PBEsol+D3(BJ) predicts that the (100) surface of Ga3Al2As2Sb3 (I-4m2) (8.4 Å film) (remark: doubtful: the cells may differ in a second way, such as a distortion that only some of them made, so their differences needn't come from the stated change) has a CBM depth below vacuum of 3.94 eV.